LDA predicts that a CuGaP$_{2}$S$_{6}$ monolayer with the CuInP$_{2}$S$_{6}$ prototype structure (polar-start relaxation, P pointing up) (remark: the same calculation in r2SCAN+rVV10 missed its lab check; another form is lower than the polar one) has a height of the mobile cation above the layer's middle of 1.321 angstrom.